r²SCAN molecular dynamics gives the recoil ejection of H2O from the surface of 9.7 nm⁻² geminal-silanol α-quartz SiO$_2$(0001) modified by 0.7 nm⁻² HF (0 K, 1.44 nm² cell, one trajectory, 0.7894 eV kick of H$_2$O as one unit along the outward surface normal, not covalently bound, O 0.68 Å beneath the topmost atom) (remark: may be off, as the trajectory didn't conserve energy well) a magnetic moment summed over the atomic spheres of the H$_2$O at 17.8 fs of 0.00 Bohr magnetons, a magnetic moment summed over the atomic spheres of the H$_2$O at 37.3 fs of 0.00 Bohr magnetons, a magnetic moment summed over the atomic spheres of the H$_2$O at 61.3 fs of 0.00 Bohr magnetons and a magnetic moment summed over the atomic spheres of the H$_2$O at 88.3 fs of 0.00 Bohr magnetons.